Simulation summary

Calculations on a substitutional fluorine impurity (F_O) in amorphous In2O3 (charge -1, as a fluoride ion, with two electrons trapped near it, with F bonded to In at 2.16 Å, In at 2.16 Å) with r²SCAN (remark: a learned potential made the glass; the ion has left its site, so it's more like an interstitial near a neutral vacancy; in a larger cell the conduction band may take its electrons) yield a highest harmonic wavenumber of the defect's atoms, with the host held of 423 cm-1 and a Bader charge of that F of -0.81 e.
Calculations on the gas-phase reaction La(iBu)Cl2 → LaCl2 + iBu with a collision-limit estimate on ωB97M-V//PBE0-D3(BJ) (remark: not checked against measurements) yield a log10 of an upper bound on the high-pressure rate constant in s⁻¹ (200 °C) of -12.4, a log10 of an upper bound on the high-pressure rate constant in s⁻¹ (300 °C) of -6.8 and a log10 of an upper bound on the high-pressure rate constant in s⁻¹ (400 °C) of -2.8.
With transition-state theory on ωB97M-V//r²SCAN+rVV10, we obtain for the reaction O-H* + Ir(acac)3 → O-Ir(acac)2* + Hacac (Ir(acac)3 = tris(acetylacetonato)iridium) at a full inhibitor layer of (dimethylamino)trimethylsilane (bound by SiMe3(NMe2) + H* → SiC3H9* + C2H7N; 0.7 per nm²) on methylated amorphous SiO2 (a model of SiOCH), with 2.8 Si-CH3 and 1.4 OH per nm² (1.45 nm² cell, gas at 10 Pa) (remark: not checked against measurements; one patch of a glass that a learned potential made; the slab may have a lower form; with estimated vibrations) a log10 of the reverse rate constant in s⁻¹ (250 °C) of 4.4, a Arrhenius activation energy of desorption of the gaseous product (250 °C) of 1.73 eV and a log10 of the rate constant of desorption of the gaseous product in s⁻¹ (250 °C) of 1.2.
Calculations on an O vacancy with added N (charge +3; spin moment 2 μB; 2.7 Å into the amorphous InGaZnO4 from the interface; nearest its centre are N at 0.0 Å, O at 1.2 Å and Ga at 2.0 Å) in a stack of amorphous Al2O3/amorphous InGaZnO4 heterostructure with PBEsol on HSE06 geometries (remark: atoms' shifts narrowly missed their lab check; one small model of the interface; includes a wider rearrangement of the stack; atoms move off their sites) yield an initial-state O 1s binding-energy shift caused by the defect (one atom 3.4 Å from the defect's centre) of 0.41 eV, an initial-state O 1s binding-energy shift caused by the defect (one atom 3.5 Å from the defect's centre) of 0.38 eV, an initial-state O 1s binding-energy shift caused by the defect (one atom 3.6 Å from the defect's centre) of 0.08 eV and an initial-state In 3d binding-energy shift caused by the defect (one atom 3.7 Å from the defect's centre) of 0.38 eV.
Calculations on the reaction SiH2Cl* + H* → SiH2* + HCl(g) (elimination from an adsorbed fragment; the group's Cl leaves with the other site's H) at an atom of a step's edge and the lower terrace's nearest (C-SiH2Cl and Si-H) on otherwise H-passivated 4H-SiC(0001) surface with bilayer-high steps (in-plane supercell area 2.62 nm²) with r²SCAN+rVV10 (remark: not checked against measurements; the reference surface relaxed to a lower form) yield a reaction energy (to the separated products) of 1.60 eV, a reaction energy (to the adsorbed products, before desorption) of 1.45 eV and a desorption energy of the gaseous product of 0.16 eV.
With r²SCAN, we obtain for substitutional rhodium in Al (aluminum) (remark: the same calculation in PBEsol missed its lab check) an isotropic principal value of the elastic dipole (positive if it expands the crystal) of -4.1 eV.
With r²SCAN+rVV10, we obtain for polar orthorhombic (Pca21) Hf0.5Zr0.5O2 with Fe on 18.8% of the cation sites and compensating vacancies on 4.69% of the O sites (cell and ions relaxed to zero stress, single Hf13Zr13Fe6O61 SQS cell, single-domain state, 1 along the long axis, 3 along P measured from the fluorite phase) (remark: an electronic state is unsure) a clamped-ion piezoelectric constant e33 of 0.59 C/m², an internal-strain part of the piezoelectric constant e33 of -2.11 C/m² and a clamped-ion elastic constant C33 of 413 GPa.
Calculations on the reaction HfCl4 → HfCl3* + Cl* at a full inhibitor layer of (dimethylamino)trimethylsilane (bound by SiMe3(NMe2) + H* → SiC3H9* + C2H7N; 2.5 per nm²), less one molecule per cell, on amorphous HfO2 film surface with an areal OH density of 6.7/nm² (1.19 nm² supercell, gas pressure 10 Pa) with transition-state theory on r²SCAN+rVV10 (remark: not checked against measurements; an unconfirmed saddle; one patch of a glass that a learned potential made; with estimated vibrations) yield a Arrhenius activation energy of the reaction from the adsorbed state (250 °C) of 0.99 eV, a log10 of the prefactor of the reaction from the adsorbed state in s⁻¹ (250 °C) of 12.7, a log10 of the rate constant of the reaction from the adsorbed state in s⁻¹ (250 °C) of 3.2 and a log10 of the forward rate per site in s⁻¹, ignoring the reverse reaction (250 °C) of 3.1.